Calculations on InAs (F-43m) at a substitutional Ti doping level of 5.6×10²⁰ cm⁻³ (In-site dopant fraction x = 3.12%) (supercell with periodic neutral dopants, lattice constants from r2SCAN+rVV10 for the undoped host, -42m site, no spin-orbit) with LAK on r2SCAN geometries (remark: not checked against measurements; another form is close in energy, and other methods may prefer it) yield a Ti character of the CBM of 0.5 % and a CBM exchange splitting ΔEex (minority − majority) of 0.009 eV.

With LAK on r2SCAN geometries, we obtain for GaAs (F-43m) at a substitutional Ti doping level of 6.9×10²⁰ cm⁻³ (Ga-site dopant fraction x = 3.12%) (periodically repeated neutral impurity with -42m point symmetry, at the pure host's r2SCAN lattice constants, SOC not included) (remark: not checked against measurements; another form is close in energy, and other methods may prefer it) a Ti character of the CBM of 0.1 % and a CBM exchange splitting ΔEex (minority − majority) of 0.002 eV.